{"compound": "AlMeCl2 adsorbed on α-quartz SiO2(0001) with 9.7 geminal silanols per nm²", "system": "coverage 0.70 per nm², intact", "method": "r2SCAN+rVV10", "remark": "this method missed its lab check; counts from the monomer, though the vapour can be largely dimers", "Ead (negative values indicate attraction to the surface) [eV]": -1.53}